Calculated properties

compound	symmetry	functional	average net Bader charge per K atom [e]	average net Bader charge per Si atom [e]	average net Bader charge per S atom [e]
potassium metathiosilicate (K₂SiS₃)	P1̄	r²SCAN+rVV10	0.83	2.68	-1.45